formula  symmetry  case  functional  remark  result
monoclinic Co$_8$CN$_3$  C2/m  -  OFR2  -  density of states within about 0.4 eV of the Fermi level 0.914 states/eV per atom
Cr$_2$AlC MAX phase  P6$_3$/mmc  -  OFR2  -  density of states within about 0.4 eV of the Fermi level 0.838 states/eV per atom
Pd2CuIn4  R-3m  -  r2SCAN meta-GGA  -  density of states within about 0.4 eV of the Fermi level 0.414 states/eV per atom
TiAu2  I4/mmm  -  optB88-vdW  -  density of states within about 0.4 eV of the Fermi level 0.691 states/eV per atom; spin polarisation near the Fermi level 28.31 %; largest spin moment on one atom 0.373 μB
trigonal Rb$_2$TcF$_6$  P-3m1  neutral $\mathrm{Li_{i}}$, 27-atom supercell  r2SCAN meta-GGA  doubtful: the average over energy may be far from the value at the Fermi level itself, and can even change the other way  density of states within about 0.4 eV of the Fermi level 0.896 states/eV per atom
monoclinic Ta$_3$NbV$_2$C$_3$  Cm  -  HSE06 hybrid DFT  -  density of states within about 0.4 eV of the Fermi level 0.264 states/eV per atom
trigonal RuCoCu$_2$Al$_6$  P3m1  -  GGA-PBEsol  -  density of states within about 0.4 eV of the Fermi level 0.396 states/eV per atom
trigonal La$_9$In$_3$C$_2$  P-3m1  neutral $\mathrm{V_{C}}$, 28-atom supercell  HSEsol  -  density of states within about 0.4 eV of the Fermi level 0.714 states/eV per atom
trigonal Ta$_2$CrMn$_8$Al  P3m1  -  r2SCAN+rVV10  doubtful  density of states within about 0.4 eV of the Fermi level 0.951 states/eV per atom; spin polarisation near the Fermi level 7.40 %; largest spin moment on one atom 2.658 μB
Ag3GeTe4  Pmn21  -  r2SCAN meta-GGA  -  density of states within about 0.4 eV of the Fermi level 0.491 states/eV per atom
rhombohedral Mg$_2$RhBiO$_6$  R3  neutral $\mathrm{V_{Bi}}$, 40-atom supercell  GGA-PBEsol  -  density of states within about 0.4 eV of the Fermi level 0.484 states/eV per atom
tetragonal Rh$_4$Pt  I4/m  -  r2SCAN meta-GGA  -  density of states within about 0.4 eV of the Fermi level 1.426 states/eV per atom
tetragonal YAl$_6$  P4/nbm  $\mathrm{La_{Y}}$, on 1 of 4 sublattice sites  HISS  -  density of states within about 0.4 eV of the Fermi level 0.197 states/eV per atom
cubic HfFePtAl  F-43m  $\mathrm{In_{Al}}$, on 1 of 8 sublattice sites  r2SCAN meta-GGA  -  density of states within about 0.4 eV of the Fermi level 0.588 states/eV per atom; spin polarisation near the Fermi level -1.99 %; net spin moment of the cell 8.33 μB; largest spin moment on one atom 1.487 μB
orthorhombic Cs$_2$AgPbBr$_3$Cl$_3$  Fmm2  -  GGA-PBEsol  -  density of states within about 0.4 eV of the Fermi level 0.164 states/eV per atom; highest zone-centre vibration of the computed cell 223.2 cm⁻¹
hexagonal Hf$_3$Zr$_3$CoSb$_2$  P-62m  $\mathrm{Sc_{Hf}}$, x_Sc = 11.1%  HISS  -  density of states within about 0.4 eV of the Fermi level 0.500 states/eV per atom